Simulation summary

We ran HSE06@PBE on W3MoS2Se6 (space group Pm) (+3% uniaxial strain along [010], other dimensions held) and found that its calculated band gap is 1.28 eV.

We ran PET-MAD-S 1.6 (machine-learned potential) on the lithium copper nitride Li2CuN (space group P3m1) and found that its bulk modulus is 70 GPa.

When MoSi2C3 (space group Imm2) (-1.5% uniaxial strain along [100]) is calculated with PBE, the volume is 11.3 Å³ per atom.

When tsumoite (bismuth monotelluride) is calculated with PBE+D3(BJ), the lattice constant a is 4.427 Å, the lattice constant c is 23.80 Å, the density is 8.301 g/cm³, the mean distance to the nearest neighbour is 3.103 Å and the shortest distance from Bi to another atom is 3.062 Å. Experimentally, it has a = 6.47 Å (298 K) and a density of 8.23 g/cm³ (tsumoite).

When In2PCl (space group P-6m2) is calculated with HSE03, the calculated band gap is 1.04 eV.

We ran PBEsol on the potassium yttrium hafnium oxide KYHf2O6 (space group Amm2) (on the lattice of KLaHf2O6) and found that its hole mass (harmonic mean over directions) is 1.559 m_e.

When InAuS3 (space group C2/c) is calculated with r2SCAN, the calculated smallest direct gap is 0.805 eV.

When Al6N5P (space group Cm) (on the lattice of Ga6N5P) is calculated with HSE06, the calculated smallest direct gap is 1.258 eV.

When D022 TaGa3 is calculated with PBEsol, the density of states within about 0.2 eV of the Fermi level is 0.190 states/eV per atom.

We ran LDA on the gallium aluminum nitride GaAlN2 (space group Cm) (remark: doubtful: it includes the strain energy of another functional's geometry) and found that its formation energy is -1.29 eV per atom.

We ran Stillinger-Weber (force field) on Hg4S2SeTe (space group P3m1) and found that its volume is 27.7 Å³ per atom.

We ran PW91 on intermetallic ScNbMo2Fe2 (space group Imm2) (+0.5% uniaxial strain along [010]) and found that its volume is 15.4 Å³ per atom.

We ran PET-MAD-S 1.6 (machine-learned potential) on the tantalum niobium carbide TaNb2C3 (space group Cm) and found that its volume is 11.6 Å³ per atom.

When SnSi3C4 (space group P3m1) (+2.25% biaxial strain in the (0001) plane, other dimensions held) is calculated with GW (G₀W₀@PBEsol), the calculated band gap is 1.95 eV.

We ran MACE-MPA-0+D3(BJ) (machine-learned potential) on LaAlH6 (space group R-3m) and found that its volume is 9.4 Å³ per atom.

When La4LuSc3O12 (space group P-1) (+1.5% shear strain between [010] and [100]) is calculated with PBE0, the calculated band gap is 6.62 eV.